Within r2SCAN+rVV10, NaLi2Ti4Ga5 (P4/nmm) is found to have a shear modulus G of 22 GPa and a modulus of elasticity in tension of 53 GPa.
CaNiAs (I4₁md, No. 109) was studied in r2SCAN+rVV10, where its V/N equals 19 Å3/atom.